Task: estimate the PET-OMat-S (machine-learned potential) result for Bi₂FeO₆Ru (space group R3).
Answer: VRH shear modulus G 33.01 GPa, modulus of elasticity (Hill average) 89.54 GPa, elastic constant C11 187.2 GPa, elastic constant C12 127.2 GPa, elastic constant C13 70.57 GPa and elastic constant C33 104.4 GPa

Task: estimate the MACE-MPA-0 (machine-learned potential) result for La₄Mn₃RuSi₄ (space group Pmm2).
Answer: VRH shear modulus G 25.30 GPa, modulus of elasticity (Hill average) 65.00 GPa, VRH Poisson's ratio 0.284, aggregate compressional wave velocity VP 3.711 km s⁻¹, speed of sound (shear waves, polycrystal) 2.037 km s⁻¹ and elastic Debye temperature θD 244.3 K